{"formula": "KAgC2", "sg": "P4/mmm, no. 123", "xc": "r2SCAN shifted to the HSE06 gap", "refractive index in the long-wavelength limit": 1.85, "ion-clamped dielectric constant": 3.42, "index of refraction at 589 nm": 1.93, "long-wavelength birefringence": 0.421, "Δn at 589 nm": 0.494, "Abbe number": 14}
{"formula": "SrIrF6", "sg": "R-3, no. 148", "xc": "r2SCAN shifted to the HSE06 gap", "refractive index in the long-wavelength limit": 1.57, "ion-clamped dielectric constant": 2.46, "index of refraction at 589 nm": 1.68, "long-wavelength birefringence": 0.026, "Δn at 589 nm": 0.128, "direct optical absorption onset E_onset at 1 μm⁻¹ [eV]": 2.20}
{"formula": "Na3Bi2PuS6", "sg": "C2/m, no. 12", "xc": "r2SCAN shifted to the HSE06 gap", "refractive index in the long-wavelength limit": 2.41, "ion-clamped dielectric constant": 5.82, "index of refraction at 589 nm": 2.52, "long-wavelength birefringence": 0.165, "Δn at 589 nm": 0.195, "Abbe number": 18}
{"formula": "CuScSnS3", "sg": "P2_1/m, no. 11", "xc": "r2SCAN shifted to the HSE06 gap", "refractive index in the long-wavelength limit": 3.06, "ion-clamped dielectric constant": 9.39, "index of refraction at 589 nm": 3.53, "long-wavelength birefringence": 0.278, "Δn at 589 nm": 0.534, "direct optical absorption onset E_onset at 1 μm⁻¹ [eV]": 2.25}
{"formula": "SrCu(SO4)2", "sg": "P-1, no. 2", "xc": "r2SCAN shifted to the HSE06 gap", "refractive index in the long-wavelength limit": 1.68, "ion-clamped dielectric constant": 2.81, "index of refraction at 589 nm": 1.69, "long-wavelength birefringence": 0.074, "Δn at 589 nm": 0.085, "Abbe number": 56}
{"formula": "Li2NiTiO4", "sg": "P2/m, no. 10", "xc": "r2SCAN+U shifted to the HSE06 gap", "refractive index in the long-wavelength limit": 2.09, "ion-clamped dielectric constant": 4.36, "index of refraction at 589 nm": 2.15, "long-wavelength birefringence": 0.218, "Δn at 589 nm": 0.258, "Abbe number": 22}
{"formula": "TlLaBr", "sg": "P-3m1", "xc": "r2SCAN shifted to the HSE06 gap + spin-orbit coupling", "refractive index in the long-wavelength limit": 3.54, "ion-clamped dielectric constant": 12.6, "index of refraction at 589 nm": 3.60, "long-wavelength birefringence": 0.441, "Δn at 589 nm": 0.323, "direct optical absorption onset E_onset at 1 μm⁻¹ [eV]": 1.09}
{"formula": "K2Cr3Cl2F6", "sg": "P21/c", "xc": "r2SCAN+U shifted to the HSE06 gap", "refractive index in the long-wavelength limit": 1.57, "ion-clamped dielectric constant": 2.45, "index of refraction at 589 nm": 1.58, "long-wavelength birefringence": 0.059, "Δn at 589 nm": 0.065, "Abbe number": 47}